Computed values

Crystal  Space group  Case  Method  Remark  Result
CrCo  P4/mmm, no. 123  -  HSE  -  mean atomic volume 10.3 Å³/atom
In2Ga2BAs5  Cm, no. 8  uniaxially strained by +1% along [100]  MACE-MPA-0 (machine-learned potential)  -  mean atomic volume 24.0 Å³/atom
Fe3Al2Sn  P-3m1  -  PET-OMat-S (machine-learned potential)  -  formation energy from the elements -0.11 eV atom⁻¹
Cu2In3Sn2  C2/m  -  r²SCAN  -  mean atomic volume 21.7 Å³/atom
C18H8Se4  P21/c, no. 14  -  rVV10  -  bulk modulus B0 14 GPa
GeSiCSn  I212121, no. 24  uniaxial ε_[010] = +2%, ε⊥ = 0  GW (G0W0@r2SCAN)  -  calculated smallest valence-to-conduction band gap at the same k-point 1.370 eV
Pt4NiCd  P4/mmm, no. 123  -  GGA-PBEsol  without LO-TO splitting  top zone-centre optical mode 247 cm-1
ordered In0.5Ga0.5N  R3m, no. 160  sheared by +1.2% between the [11-20] and [1-100] axes  r²SCAN  -  ΔE vs. the undeformed cell 0.513 meV per atom; shear stress τ 1.006 GPa
Sb3Se3O  P63/m, no. 176  -  r²SCAN  doubtful  mean density of states in a window of roughly ±0.4 eV centred on EF 0.258 states/eV per atom
ordered Ge0.75Si0.25C  Pm, no. 6  -  GGA-PBEsol  -  formation energy from the elements 0.76 eV atom⁻¹
SbOI  P4/nmm, no. 129  -  LDA  -  median photon energy of the optical transitions 4.111 eV
M-type LuTaO4  -  biaxial ε∥ = +1%, (001) plane  GGA-PBEsol  -  directionally averaged hole effective mass (harmonic mean) 1.805 m_e; ΔE vs. the undeformed cell 1.682 meV per atom; average in-plane stress (tensile positive) 2.542 GPa
In5Al2Sb7  I-4m2, no. 119  with the lattice vectors of Ga5Al2Sb7  GGA-PBEsol  -  conduction-band effective mass 0.21 m_e
Ru7Co  Fm-3m, no. 225  -  HSE12  -  calculated energy gap 0.00 eV
Mg3Cd3SSe5  P3m1  -  PET-OMat-S (machine-learned potential)  -  mean atomic volume 27.7 Å³/atom
Fe2PtB2  P4/mbm, no. 127  with the lattice vectors of Fe2NiB2  LDA  -  net magnetic moment μ 0.08 μB/atom